Computed values

| Formula | System | Method | Remark | Result |
|---|---|---|---|---|
| O vacancy adjacent to the Si(001)/SiO2 interface in model 2 | 1.4 Å into the Si from interface 1, total charge 0, reaction: Si-Si + NH3 → Si-NH2 + H-Si | r2SCAN + transition-state theory with a kT/h prefactor | one path at one site in one model; the bonds that change differ from those named; may include a change elsewhere in the stack; not checked against measurements | log10 of the zero-point-corrected forward rate per second (at 125 °C) 0.5; log10 of the zero-point-corrected forward rate per second (at 400 °C) 5.8; log10 of the zero-point-corrected reverse rate per second (at 125 °C) 3.2; log10 of the zero-point-corrected reverse rate per second (at 400 °C) 7.4 |
| Si dangling bond backed by three C near the nitrided SiO2/4H-SiC interface on the polar faces | 0.7 Å into the 4H-SiC from interface 1, the Si face, (0001), of 4H-SiC against nitrided SiO2, total charge 0, reaction: Si• + HF → Si-F + H | LC-ωPBE + transition-state theory with a kT/h prefactor | one path at one site in one model; the reactants have a lower arrangement; not checked against measurements | log10 of the zero-point-corrected forward rate per second (at 125 °C) 2.8; log10 of the zero-point-corrected forward rate per second (at 400 °C) 7.2 |
| normal Si-Si bond near the interface between SiO2 and Si0.75Ge0.25(001) strained to the Si lattice constant | 1.6 Å into the Si0.75Ge0.25 from interface 1, total charge 0, reaction: Si-Si + HF → Si-F + H-Si | RPBE + transition-state theory with a kT/h prefactor | one path at one site in one model; not checked against measurements | log10 of the zero-point-corrected forward rate per second (at 125 °C) -9.8; log10 of the zero-point-corrected forward rate per second (at 400 °C) -0.3 |
| Si DB (back bonds: 2 Ge, 1 Si) near the HfO2/SiO2/Si0.75Ge0.25(001) interface (Si0.75Ge0.25 pseudomorphic to Si) | 0.6 Å into the Si0.75Ge0.25 from interface 4, the lower (001) face of Si0.75Ge0.25 against SiO2, total charge 0, reaction: Si-H → H in one of that atom's back bonds | RPBE + transition-state theory with a kT/h prefactor | one path at one site in one model; the same calculation in HSE06 missed its lab check | log10 of the zero-point-corrected forward rate per second (at 125 °C) -3.9; log10 of the zero-point-corrected forward rate per second (at 400 °C) 3.2; log10 of the zero-point-corrected reverse rate per second (at 125 °C) 10.6; log10 of the zero-point-corrected reverse rate per second (at 400 °C) 11.7 |
| O vacancy near the amorphous SiO2/amorphous InGaZnO4 interface (model 2) | 0.5 Å into the amorphous InGaZnO4 from interface 1, total charge +1, reaction: H in the O vacancy → the vacancy + H on a nearby anion | HSE06 + transition-state theory with a kT/h prefactor | one path at one site in one model; not checked against measurements | log10 of the zero-point-corrected forward rate per second (at 125 °C) -13.2; log10 of the zero-point-corrected forward rate per second (at 400 °C) -2.3; log10 of the zero-point-corrected reverse rate per second (at 125 °C) -4.5; log10 of the zero-point-corrected reverse rate per second (at 400 °C) 2.8 |
| V_O near the a-HfO2/a-InGaZnO4 interface | 5.7 Å into the amorphous HfO2 from interface 1, total charge +2, reaction: H in the O vacancy + H on a nearby anion → the vacancy + H2 | r2SCAN + transition-state theory with a kT/h prefactor | one path at one site in one model; the reactants have a lower arrangement; not checked against measurements | log10 of the zero-point-corrected forward rate per second (at 125 °C) 9.3; log10 of the zero-point-corrected forward rate per second (at 400 °C) 11.0 |
| intact Al–O bond near the amorphous Al2O3/amorphous InGa3Zn2O8 interface | 1.9 Å into the amorphous Al2O3 from interface 1, total charge 0, reaction: Al-O + H2 → Al-H + H-O | HSE06 + transition-state theory with a kT/h prefactor | one path at one site in one model; not checked against measurements | log10 of the zero-point-corrected forward rate per second (at 125 °C) 3.1; log10 of the zero-point-corrected forward rate per second (at 400 °C) 7.4 |
| SiO2 on Si0.5Ge0.5(001) pseudomorphic to Si | Si dangling bond (backed by two Si and one Ge, a centre of the Pb family) near the interface, 0.9 Å into the Si0.5Ge0.5 from interface 1, total charge 0, reaction: Si• + H2 → Si-H + H | r2SCAN + transition-state theory with a kT/h prefactor | one path at one site in one model; the released atom ends up bonded, not free; the reactants have a lower arrangement; the same calculation in HSE06 missed its lab check | log10 of the zero-point-corrected forward rate per second (at 125 °C) 0.9; log10 of the zero-point-corrected forward rate per second (at 400 °C) 6.1 |